compound; case; functional; remark; Bader charge on that N atom [e]
single N-for-O substitution in amorphous-phase InGaZnO₄; charge 0, with N bonded to Ga at 1.87 Å, Zn at 1.95 Å, In at 2.14 Å; r2SCAN meta-GGA; a learned potential made the glass; -1.17